First-principles data

crystal, symmetry, method, hole self-trapping energy [eV], depth of the in-gap state of the self-trapped hole [eV], hole polaron migration barrier [eV]
SiC2H3F3, Pma2, r2SCAN+rVV10, 0.73, 1.83, 0.13